DFT results

## RbTlZnSiTe4 (I222), (100) surface
r2SCAN results
surface energy: 0.2 J/m2

## Si2ON2 (Pbcn), (100) surface
r2SCAN results
surface energy: 2.7 J/m2

## Ti3BeB4C (Amm2), (102) surface
r2SCAN results
surface energy: 3.0 J/m2

## Mo2TcGe (P42/mmc), (111) surface
PBEsol results
surface energy: 2.7 J/m2

## Cs2GeH3(01-13) (#156)
r2SCAN results
surface energy: 0.1 J/m2

## GaSi2Se(10-12) (#164)
r²SCAN+rVV10 results
surface energy: 1.2 J/m2

## BeSiO3(11-26) (#167)
r2SCAN results
surface energy: 0.8 J/m2

## TiV2Mo6(3-1-21) (#162)
r2SCAN results
surface energy: 3.0 J/m2

## LaMg12(101) (#139)
r2SCAN results
surface energy: 0.8 J/m2

## TiGeO4(010) (#13)
r2SCAN results
surface energy: 1.1 J/m2

## KInSb4(001) (#5)
r²SCAN+rVV10 results
remark: may be polar
surface energy: 0.4 J/m2

## PtCu3Be4 (I4/mmm), (100) surface
r2SCAN results
surface energy: 1.8 J/m2

## Ta2VMn3 (P-3m1), (10-14) surface, no spin
r2SCAN results
surface energy: 3.5 J/m2

## Ag2NOF7 (P21), (001) surface
r²SCAN+rVV10 results
surface energy: 0.3 J/m2

## Li2Mg2SiTe(01-18) (#166)
r2SCAN results
surface energy: 0.6 J/m2

## CsSnSb(210) (#62)
r2SCAN results
surface energy: 0.1 J/m2

## Se5S (P2/c), (10-1) surface
r²SCAN+rVV10 results
surface energy: 0.2 J/m2

## Pd3RuO8(10-11) (#166)
r2SCAN results
surface energy: 0.9 J/m2

## Li2ZnSnTe4(112) (#82)
r²SCAN+rVV10 results
surface energy: 0.5 J/m2

## LiLaMg2(310) (#216)
r2SCAN results
surface energy: 0.9 J/m2

## MgPtTeO6 (P42nm), (210) surface
r2SCAN results
remark: may be polar
surface energy: 1.6 J/m2

## LiBiSe2(01-12) (#156)
r²SCAN+rVV10 results
surface energy: 0.4 J/m2

## CuAg2Ge2Si3P6(111) (#121)
r2SCAN results
remark: may be polar
surface energy: 1.1 J/m2

## Be2GeO4(101) (#122)
r2SCAN results
surface energy: 1.3 J/m2